{"compound": "α-Al₂O₃", "system": "rhodium atom occupying an aluminum lattice site (RhAl), spin-1/2 center with charge -1 and roughly C1 symmetry", "method": "PBEsol on HSE06 geometries", "total aluminum spin population [electrons]": 0.01, "total oxygen spin population [electrons]": 0.28, "total rhodium spin population [electrons]": 0.72}
{"compound": "wurtzite AlN", "space_group": "P6₃mc", "system": "gold atom occupying an aluminum lattice site (AuAl), q = +2, S = 1, approx. C3v", "method": "PBEsol on HSE06 geometries", "total aluminum spin population [electrons]": 0.09, "total gold spin population [electrons]": 0.44, "total nitrogen spin population [electrons]": 1.48}